Simulation summary

With rev-vdW-DF2, we obtain for Al(N(CH3)2)F* → Al(N(CH3)2)* + F* on the Al/Ru-terminated RuAl(110) surface a Al-F distance in the transition state (breaking bond) of 2.88 Å, a magnitude of the transition state's imaginary frequency (rigid slab) of 32 cm-1, a net Bader charge on the adsorbate in the transition state of 0.22 e and a zero-point correction to the forward barrier of -0.05 eV.